At the HSEsol level, the (110) surface plane of tetragonal Fe1 Ga5 Ru4 (P4/mmm) (4.2-Å-thick slab) shows a magnetic moment per atom of 0.61 Bohr magnetons per atom.
At the hybrid DFT (HSE06) level, the (110) surface plane of orthorhombic barium vanadium trisulfide (C2221) (17.2-Å-thick slab) shows a magnetic moment per atom of 0.20 Bohr magnetons per atom.